First-principles data

r²SCAN gives monoclinic TlSmW2O8 (C2/c) a density of 8.58 g/cm³ and an energy above competing phases of -36 meV/atom.
r²SCAN gives the monoclinic Ag2TeO3(100) surface (P2_1/c) an ionization energy of 5.2 eV.
r²SCAN predicts that rhombohedral BaSr2(PO4)2 (R-3m) has a net magnetic moment of 0.0 μB/atom.
r²SCAN predicts that tetragonal Y2PbO (P4/nmm) has a formation energy of -2.0 eV/atom.
r²SCAN+rVV10 gives the tetragonal CaCu2Si2(103) surface (I4/mmm) a surface energy of 1.4 J/m2.
an optimally tuned hybrid (PBE-based, with a spin-orbit correction) predicts that NbVO5 (P4/nmm) has a calculated excess of the least direct gap over the band gap, by the optimally tuned hybrid of 0.00 eV.
r²SCAN predicts that monoclinic LuFe10Si2 (C2/m) has a density of 7.95 g/cm³, an energy above competing phases of 26 meV/atom, a cohesive energy of 4.83 eV/atom and a states at Fermi level of 0.68 per eV per atom.
r²SCAN gives orthorhombic LaPt5Ge2 (Immm) a density of 14.70 g/cm³, an energy above competing phases of 31 meV/atom, a cohesive energy of 5.77 eV/atom and a states at Fermi level of 0.45 per eV per atom.